* Fe3CoNi8 in P2/m, +3% biaxial strain in the (010) plane, other dimensions held: r²SCAN electronic DOS in a window of about ±0.4 eV centered on the Fermi energy 0.552 states/eV per atom, spin polarization near the Fermi level -47.26 %, largest atomic spin magnetic moment 3.164 μ_B
* In3SbBi2 in Pmm2: PBE (remark: doubtful) electronic DOS in a window of about ±0.4 eV centered on the Fermi energy 0.285 states/eV per atom
* Al3B5N8 in P3m1: revTPSS electronic DOS in a window of about ±0.4 eV centered on the Fermi energy 0.172 states/eV per atom
* HfV3Si8 in Amm2: PBE electronic DOS in a window of about ±0.4 eV centered on the Fermi energy 0.545 states/eV per atom
* Fe2PdZn in P4/mmm: PBEsol (remark: not the ground state; doubtful: the average over energy may be far from the value at the Fermi level itself, and can even change the other way) electronic DOS in a window of about ±0.4 eV centered on the Fermi energy 1.275 states/eV per atom
* W8CoNiSi2 in P422, -3% equibiaxial strain in (001): PBEsol electronic DOS in a window of about ±0.4 eV centered on the Fermi energy 0.570 states/eV per atom, strain energy Es 50.38 meV/atom, average in-plane stress (σxx + σyy)/2 (tensile > 0) -19.38 GPa
* Ni2CuAl in P3m1: revPBE electronic DOS in a window of about ±0.4 eV centered on the Fermi energy 0.606 states/eV per atom
* Ti2VWSi8 in C222: r²SCAN electronic DOS in a window of about ±0.4 eV centered on the Fermi energy 0.325 states/eV per atom
* SiC in P3m1: PBEsol electronic DOS in a window of about ±0.4 eV centered on the Fermi energy 0.117 states/eV per atom
* ordered Fe2As0.5P0.5 in P21/m, FM ordering: WC electronic DOS in a window of about ±0.4 eV centered on the Fermi energy 1.014 states/eV per atom, spin polarization near the Fermi level -52.10 %, largest atomic spin magnetic moment 2.342 μ_B
* PdAu3Sn2 in C2/m, +1.5% (001) biaxial strain, out-of-plane dimension fixed: PBE electronic DOS in a window of about ±0.4 eV centered on the Fermi energy 0.396 states/eV per atom, strain energy Es 4.753 meV/atom, average in-plane stress (σxx + σyy)/2 (tensile > 0) 2.340 GPa
* TaV5C4Si2 in P-3m1: LDA electronic DOS in a window of about ±0.4 eV centered on the Fermi energy 0.646 states/eV per atom
* Hf6CN5 in C2/m, +1.6% uniaxial strain along [100]: PBE electronic DOS in a window of about ±0.4 eV centered on the Fermi energy 0.266 states/eV per atom, strain energy Es 4.322 meV/atom, uniaxial stress (tension positive) 7.212 GPa
* MnFePtNi in P4mm, +3% biaxial strain in the (100) plane, other dimensions held: LDA electronic DOS in a window of about ±0.4 eV centered on the Fermi energy 0.977 states/eV per atom, largest atomic spin magnetic moment 3.058 μ_B, strain energy Es 32.76 meV/atom, average in-plane stress (σxx + σyy)/2 (tensile > 0) 13.71 GPa
* Co3NiSi8 in C2/m: LDA electronic DOS in a window of about ±0.4 eV centered on the Fermi energy 0.285 states/eV per atom
* Ru5Mo in P-3m1: PBEsol electronic DOS in a window of about ±0.4 eV centered on the Fermi energy 0.884 states/eV per atom
* PtSb2 in Pa-3, keeping the PtBi2 lattice: PBEsol electronic DOS in a window of about ±0.4 eV centered on the Fermi energy 0.275 states/eV per atom
* Hf5ZrN6 in P-62m: PBE electronic DOS in a window of about ±0.4 eV centered on the Fermi energy 0.264 states/eV per atom
* Au3Al2GaSe6 in Cm: MS2 electronic DOS in a window of about ±0.4 eV centered on the Fermi energy 0.258 states/eV per atom
* CaAgCoAs2 in I-4m2, -0.5% biaxial strain in the (001) plane: PBE electronic DOS in a window of about ±0.4 eV centered on the Fermi energy 0.687 states/eV per atom, largest atomic spin magnetic moment 1.286 μ_B, strain energy Es 0.194 meV/atom, average in-plane stress (σxx + σyy)/2 (tensile > 0) -0.255 GPa
* AgCu2Al in P3m1: PBE+D3(BJ) (remark: doubtful) electronic DOS in a window of about ±0.4 eV centered on the Fermi energy 0.254 states/eV per atom
* Ir5B4 in P63/mmc: WC electronic DOS in a window of about ±0.4 eV centered on the Fermi energy 0.396 states/eV per atom
* LaBi2 in Cmce, on the lattice of YBi2: LAK electronic DOS in a window of about ±0.4 eV centered on the Fermi energy 0.372 states/eV per atom
* LiV2O4 spinel, starting from the Fd-3m phase: r²SCAN electronic DOS in a window of about ±0.4 eV centered on the Fermi energy 0.346 states/eV per atom, spin polarization near the Fermi level 95.51 %, largest atomic spin magnetic moment 1.424 μ_B
* Ta3Nb5N8 in P3m1, -0.8% biaxial strain in the (0001) plane: r²SCAN electronic DOS in a window of about ±0.4 eV centered on the Fermi energy 0.073 states/eV per atom, strain energy Es 3.673 meV/atom, average in-plane stress (σxx + σyy)/2 (tensile > 0) -6.551 GPa
* Ti3Mo3C2N4 in P-3m1, +2.4% shear strain between [11-20] and [1-100]: r²SCAN electronic DOS in a window of about ±0.4 eV centered on the Fermi energy 0.429 states/eV per atom, strain energy Es 3.041 meV/atom, τ 4.058 GPa
* Ti2Rh5Cu2Al5 in P4mm: PBE electronic DOS in a window of about ±0.4 eV centered on the Fermi energy 0.489 states/eV per atom, spin polarization near the Fermi level 2.82 %
* ordered Hf0.5Ti0.5Ta0.5Nb0.5O4 in Cmm2: PBE electronic DOS in a window of about ±0.4 eV centered on the Fermi energy 0.424 states/eV per atom, spin polarization near the Fermi level 60.86 %, largest atomic spin magnetic moment 0.742 μ_B
* FeNiSSe in Pmm2: LDA electronic DOS in a window of about ±0.4 eV centered on the Fermi energy 0.730 states/eV per atom, largest atomic spin magnetic moment 2.261 μ_B
* ordered WVSe1.5Te2.5 in P3m1, spin-paired calculation: LDA (remark: doubtful) electronic DOS in a window of about ±0.4 eV centered on the Fermi energy 0.510 states/eV per atom
* HfZr5N6 in C2/m: LDA electronic DOS in a window of about ±0.4 eV centered on the Fermi energy 0.320 states/eV per atom
* Hf4AgZnAl6 in C2/m, [010], [100] shear strain component = +3%: PBEsol electronic DOS in a window of about ±0.4 eV centered on the Fermi energy 0.561 states/eV per atom, strain energy Es 4.192 meV/atom, τ 2.662 GPa